Computed values

When IrF6 on CH3/Ir(211) at a precoverage of 6.4 CH3/nm² (supercell area of 1.09 nm²) is calculated with rev-vdW-DF2, the d(F_ads–Ir_surf), shortest is 2.09 Å and the maximum Ir-F bond length within the adsorbate is 2.03 Å.